DFT results

With GGA-PBE, we obtain for Fe<sub>20</sub>Pd<sub>3</sub>As<sub>6</sub> (No. 225) a lattice constant a of 11.57 Å.